Simulation summary

r²SCAN gives rhombohedral Sr$_8$O$_7$(O$_2$) (space group R$\bar{3}$m, #166) a density of 4.84 g/cm³, an energy above competing phases of 71 meV/atom and a cohesive energy of 5.10 eV/atom.
r2SCAN+rVV10 predicts that tetragonal RbBa$_3$Hf$_3$O$_8$F$_3$ (space group P4/nmm, #129) has a density of 7.40 g/cm³, an energy above competing phases of 16 meV/atom and a cohesive energy of 6.68 eV/atom.
r²SCAN gives cubic Ag$_3$TaO$_4$ (space group I$\bar{4}$3m, #217) a density of 8.79 g/cm³, an energy above competing phases of 81 meV/atom and a cohesive energy of 4.86 eV/atom.
r2SCAN+rVV10 predicts that trigonal RbLaSi$_2$Te$_2$O$_{12}$ (space group P$\bar{3}$, #147) has a density of 4.94 g/cm³, an energy above competing phases of 45 meV/atom and a cohesive energy of 5.25 eV/atom.
r²SCAN gives cubic LiMnPtSn (space group F$\bar{4}$3m, #216) a density of 9.77 g/cm³, an energy above competing phases of -39 meV/atom, a cohesive energy of 4.04 eV/atom and a states at Fermi level of 0.24 per eV per atom.
r²SCAN gives orthorhombic Pb$_4$Mg$_2$Nb$_3$SbO$_{20}$ (space group Amm2, #38) a density of 7.05 g/cm³, an energy above competing phases of 77 meV/atom and a cohesive energy of 5.03 eV/atom.
r2SCAN+rVV10 predicts that rhombohedral K$_4$ZnAs$_2$ (space group R$\bar{3}$m, #166) has a density of 2.48 g/cm³, an energy above competing phases of -49 meV/atom and a cohesive energy of 2.22 eV/atom.
PBEsol predicts that tetragonal Zr$_3$Os$_2$Cd$_2$ (space group I4/mmm, #139) has a density of 11.08 g/cm³, an energy above competing phases of 25 meV/atom and a states at Fermi level of 0.58 per eV per atom.